Computed values

HSE06 predicts that ZnSO3·5H2O in P1 has a calculated band gap of 6.10 eV.
r2SCAN predicts that Mg6As in P21/m has a ΔHf of -0.24 eV/atom.
r2SCAN gives Bi20Ag9CrNa10Cs40 in P-1 (remark: the magnetic order is undecided) a net magnetization of 0.06 Bohr magnetons per atom.
r²SCAN+rVV10 gives TaFe3Se5 in P-1 (remark: the magnetic order is undecided) a max. atomic moment of 3.04 μ_B, a saturation magnetic polarisation Js of 0.15 T and a lowest energy among non-FM spin configurations, referenced to FM of -180 meV per magnetic atom.